Calculated properties

According to HSE06 on r²SCAN geometries, an O atom (bonded to 1 In, 1 Ga and 1 Zn; 3.00 Å from the defect) at an O vacancy holding two H (charge +2; as one H on metal and a hydroxyl; the missing O was bonded to 1 In and 3 Zn; nearest metals Zn at 1.9 Å, In at 1.9 Å, Zn at 2.0 Å, Zn at 3.1 Å and Zn at 3.2 Å) in underdense amorphous InGaZnO₄ of density 4.75 g/cm³ (remark: such values missed their lab check; a learned potential made the glass) has a quadrupole coupling C_Q of ¹⁷O of 4.63 MHz.